initially clean m-HfO2(001) with 5.7 HBr/nm² adsorbed (rearranged structure), periodic surface cell, 1.05 nm² in area
functional: r²SCAN+rVV10
remark: a rebuilt layer, which a real surface needn't reach
mean Bader charge before modification of surface Hf bonded to 1 Br of the added atoms: 2.65 e
mean Bader charge of surface Hf bonded to 1 added Br, after modification: 2.69 e
pre-modification average Hf–O back-bond distance (bonds that remain unbroken) at surface Hf sites that bind 1 added Br: 2.080 Å
mean d(Hf–O) of intact back bonds, post-modification, surface Hf with 1 added Br: 2.119 Å